First-principles data

Task: estimate the SevenNet-0 (machine-learned potential) result for SrCuIn<sub>3</sub> [I4mm].
Answer: ΔE<sub>f</sub> -0.29 eV per atom

Q: What does DFT-LDA give for 1T-TaS2 [P-3m1]?
A: The elastic stiffness constant C<sub>13</sub> is 20.93 GPa, the elastic stiffness constant C<sub>33</sub> is 84.47 GPa, the elastic stiffness constant C<sub>44</sub> is 32.58 GPa and the Poisson's ratio (Voigt–Reuss–Hill average) is 0.195.

Task: estimate the r²SCAN result for NbCo2Al [P4/mmm].
Answer: elastic stiffness constant C<sub>13</sub> 152.6 GPa, elastic stiffness constant C<sub>33</sub> 329.9 GPa, elastic stiffness constant C<sub>44</sub> 122.9 GPa, Poisson's ratio (Voigt–Reuss–Hill average) 0.290, polycrystalline P-wave velocity 6.638 km s⁻¹ and aggregate shear-wave velocity V<sub>S</sub> 3.607 km s⁻¹

Task: estimate the HSE result for Al<sub>2</sub>NiAg<sub>3</sub> [C2/m] (remark: doubtful: it relaxed to a cell whose proportions differ from the given one's by over 8%).
Answer: volume 15.7 Å³ per atom